PBEsol ΔSCF on r²SCAN geometries run on ordered Hf0.5Zr0.5O2 (Pc), pair made of a tantalum atom occupying a hafnium lattice site and the oxygen self-interstitial, polar orthorhombic phase, Hf and Zr in alternate (001) planes, charge -1, atom: Hf with 8 O at 2.05 to 2.36 Å, 4.2 Å from the defect (remark: such values missed their lab check, which had only other elements; the frozen core may make Hf's shifts 10 to 20% too large) finished: binding-energy shift of the Hf 4f photoemission peak from its position in the defect-free material = -0.08 eV
PBEsol on r²SCAN+rVV10 geometries run on FE Hf0.5Zr0.5O2(001) (Pca2_1) between Si-terminated CoSi2(001) plates with no voltage across them, 8 cation planes thick, ordered alloy, fluorite-type CoSi2 strained to fit the film, abrupt single-domain model, polarization counted from cubic fluorite, with 1/2 H added for each outermost cation at its top interface, polarized toward the top interface (remark: not checked against measurements; the electrode is strained by up to 5.1%) finished: normal component of the electric field within the film (negative if directed against the polarisation) = -2.1 MV/cm
r²SCAN+rVV10 run on amorphous silicon oxycarbide with 9% C and no H (modelled as Si42C10O64), reaction Si-C + HBr → Si-Br + H-C of one molecule with one Si-C bond, at one 1.85 Å bond picked as typical, with the attacked Si bonded to 3 O and 1 C, and the leaving C to 4 Si at angles of 106°, 114° and 122° to the bond (remark: barely checked against measurements; the glass is a bond-switching model; probably about 0.2 eV too low, to judge by coupled cluster on molecules; the highest of 3 saddles; a higher saddle may lie on the way; the search may have missed a lower form) finished: transition state energy E_TS (referenced to the free gas and pristine glass) = 2.53 eV, ΔE‡ relative to the molecule's lowest minimum beside the bond = 2.98 eV
optB88-vdW on rev-vdW-DF2 geometries run on bare (-111) surface of the monoclinic polymorph of ZrO2, ordered monolayer of the sulfonic acid C10H5F17O3S (R-SO3H → RSO3* + H*, R = 1H,1H,2H,2H-perfluorodecyl, H* on a surface anion), molecular coverage 2.25 nm⁻², 1 per periodic cell (remark: not checked against measurements) finished: reaction energy per molecule relative to the uncoated surface and gas-phase molecules (negative = favorable) = -4.17 eV
PBEsol run on single-layer In2S3 with an α-In2Se3-type structure, at -4% biaxial strain, in a form with sixfold metals and the middle anion off-centre, on the polar form's lattice (remark: not checked against measurements) finished: total energy referenced to the polar state = -141.30 meV per 5-atom cell
r²SCAN+rVV10 run on Ta(NMe2)5 adsorbed on bare Cu2O(111), coverage 0.81 per nm², intact finished: largest change in C-N bond length on adsorption = 0.041 Å
LDA run on wurtzite Zn0.67Mg0.33O doped with Si (4.17% of cation sites), charge-compensated by cation vacancies (4.17% of cation sites), fully relaxed, single Zn28Mg16Si2O48 SQS (remark: not checked against measurements) finished: square of the thickness-mode electromechanical coupling factor k_t = 14.9 %
r²SCAN run on diamond-cubic Ge (Fd-3m), Ir on Ge's site, at the measured lattice, charge -1 (remark: such values missed their lab check; the ground state's spin is unsure; one k-point can split like atoms by about 0.3 eV) finished: initial-state contribution to the Ge 2p XPS binding-energy shift from the pristine crystal, averaged over 3 atoms 2.3 Å from the defect centre = -0.47 eV, initial-state Ge 2p core-level binding energy shift relative to the pristine crystal for an atom 2.4 Å from the defect center = -0.97 eV, Ge 2p BE(defective) − BE(pristine), initial state only, 3-atom mean for the lower-valued of 2 kinds of site at 3.9 Å from the defect centre = -0.31 eV, initial-state Ge 2p core-level binding energy shift relative to the pristine crystal, averaged over 6 atoms at 3.9 Å from the defect center (higher value of 2 inequivalent site types at that distance) = -0.18 eV, initial-state contribution to the Ge 2p XPS binding-energy shift from the pristine crystal, averaged over 3 atoms 4.2 Å from the defect centre = -0.39 eV
r²SCAN+rVV10 with PBEsol's Born charges and ε∞ run on 8-formula-unit BaTiO3 perovskite supercell with 2 Bi substituted for Ba and 2 Sc for Ti, one SQS cell, no residual stress, Cm, pseudocubic axes a ≤ b ≤ c, single domain, 0 K, strain held fixed (remark: this method missed its lab check; the cell is polar, so this may be a frozen ferroelectric's response) finished: Tr(ε_static)/3 = 54.1, static dielectric constant along a = 71.5, static relative permittivity along the b axis = 71.5, static k value in the c direction = 19.1
r²SCAN ΔSCF run on rutile titanium dioxide, mercury atom occupying a titanium lattice site, charge -2, atom: Ti with 6 O at 1.86 to 2.00 Å, 3.0 Å from the defect (remark: such values missed their lab check, which had only other elements) finished: binding-energy shift of the Ti 2p photoemission peak from its position in the defect-free material = -0.38 eV, initial-state contribution to the Ti 2p core-level shift relative to the perfect crystal = -0.33 eV, final-state contribution to the Ti 2p core-level shift relative to the perfect crystal = -0.05 eV
harmonic transition-state theory on optB88-vdW//rev-vdW-DF2 run on Langmuir–Hinshelwood step Al(CH3)2* + RuCl2(CO)3* → Al(CH3)2Cl* + RuCl(CO)3* on Ru(0001) (remark: the same calculation in rev-vdW-DF2 missed its lab check on barriers; a ligand is bound by another atom than usual; only an estimate, as no saddle converged) finished: common logarithm of the rate constant of the back reaction in s⁻¹ per site, at 300 °C and unit coverages = 8.6
RPBE//rev-vdW-DF2 run on HfH(cyclo[CCHCHCHCH])Cp adsorbed on Hf/N-terminated HfN(100) (remark: the same calculation in rev-vdW-DF2 missed its lab check) finished: formation energy with Hf(s), CH4(g) and H2(g) as reference states = 10.67 eV